DFT results

With vdW-DF-C09, we obtain for CdZn2HgSe3Te (space group Cc) (remark: doubtful: it includes the strain energy of another functional's geometry) an energy relative to the Cm order with 67% unlike pairs of 7.269 meV/atom.

With DFT (PBEsol), we obtain for Ca2Ni6SnC (space group R-3m) (+2.4% biaxial strain in the (0001) plane, other dimensions held) an energy relative to the unstrained cell of 12.73 meV/atom and a mean in-plane stress, positive in tension of 5.400 GPa.

With HSE06 hybrid DFT, we obtain for Co6PtGe4 (space group P3m1) (remark: doubtful) a formation energy of -0.14 eV per atom.

With PBEsol+DMFT, we obtain for CoNi2Se4 (space group C2/m) (+1% biaxial strain in the (010) plane, other dimensions held) a largest lasting moment of a d shell in the paramagnet of 0.249 μB, a largest instantaneous moment of a d shell of 1.441 μB and a mass enhancement of the quasiparticles of 1.378.

With r2SCAN meta-GGA, we obtain for Cs2H2SSe (space group P-1) a median energy of the optical transitions of 8.256 eV.

With MS-B86bl, we obtain for Pr2O2Se (space group P-3m1) (on the lattice of Pr2O2S) (remark: doubtful: the cell isn't fully relaxed) a net magnetic moment of 0.80 μB per atom.

Calculations on palmierite-type Ba3Nb2O8 (space group R-3m) (+1% biaxial strain in the (0001) plane) with HSE06 hybrid DFT yield a computed band gap of 6.13 eV.

With HSE06 hybrid DFT, we obtain for CaVSe3 (space group Pnma) a volume of 22.0 Å³ per atom.

Calculations on ordered Ga1.5Al1.5P2N (space group P3m1) (-2.4% biaxial strain in the (11-20) plane) with DFT (PBEsol) yield a volume of 16.3 Å³ per atom.

With HSE06 hybrid DFT, we obtain for Zn6S3SeTe2 (space group Cm) a computed band gap of 1.67 eV.

Calculations on Sc4Bi3Se (space group Cmmm) with PET-OMAD-S (machine-learned potential) yield a shear modulus (Hill average) of 36.52 GPa, a Young's modulus (Hill average) of 93.04 GPa, a Poisson's ratio (Hill average) of 0.274, a longitudinal speed of sound in a polycrystal of 3.957 km/s, a transverse speed of sound in a polycrystal of 2.208 km/s and an elastic Debye temperature of 251.8 K.

With DFT (PBEsol), we obtain for ordered Cd0.4Hg0.4Zn0.2Se (space group I-4m2) (-2% uniaxial strain along [001]) an energy relative to the unstrained cell of 0.937 meV/atom and a uniaxial stress, positive in tension of -0.514 GPa.

With r2SCAN meta-GGA, we obtain for Zr2VSb (space group P4/mmm) a computed band gap of 0.00 eV.

With r2SCAN+rVV10, we obtain for ordered SrZr0.5Ti0.5O3 (space group Fm-3m) a hole mass (harmonic mean over directions) of 1.207 m_e.

With DD-r2SCANH, we obtain for MgHgTe2 (space group Fdd2) a computed band gap of 1.76 eV.

With DFT (PBEsol), we obtain for CaLaMg (space group I4mm) a density of states within about 0.2 eV of the Fermi level of 1.128 states/eV per atom, a mean Fermi velocity of 2.434 10⁵ m/s, a shear modulus (Hill average) of 13.69 GPa, a Young's modulus (Hill average) of 35.17 GPa, an elastic constant C11 of 40.71 GPa and an elastic constant C12 of 13.69 GPa.

With DFT (PBEsol), we obtain for Ca3NiO4 (space group R-3c) a volume of 12.8 Å³ per atom.

Calculations on Cu2CdSnTe4 (space group Aem2) with DFT (PBEsol) yield an elastic Debye temperature of 169.5 K.

With r2SCAN+rVV10, we obtain for LiFeI4 (space group P2/m) (spins alternating (010) planes) a density of 4.955 g/cm³ and a mean distance to the nearest neighbour of 2.777 Å.

Calculations on cubic K2TeBr6 (space group Fm-3m) (-3% uniaxial strain along [001]) with DFT (PBEsol) yield a hole mass (harmonic mean over directions) of 1.142 m_e, an energy relative to the unstrained cell of 1.144 meV/atom and a uniaxial stress, positive in tension of -0.344 GPa.

Calculations on CdGeP2 (cadmium germanium phosphide) (space group Cm) with r2SCAN meta-GGA yield a density of states within about 0.4 eV of the Fermi level of 0.221 states/eV per atom.

With r2SCAN meta-GGA, we obtain for CdIn7 (space group Fm-3m) a formation energy of 0.01 eV per atom.

Calculations on Zn3PbTe4 (space group P-43m) with MACE-MPA-0 (machine-learned potential) yield a volume of 34.5 Å³ per atom.

Calculations on PdNiSn (space group P-62m) with HSE06 hybrid DFT (remark: doubtful) yield a density of states within about 0.2 eV of the Fermi level of 0.259 states/eV per atom.